## ordered K0.5Na0.25Li0.25CuSe (C2/m, #12)
r2SCAN results
remark: doubtful: the cell and its end members may not have kept one structure
mixing energy relative to KNaCu2Se2 and KLiCu2Se2 in the P-3m1 structure: 9.857 meV atom⁻¹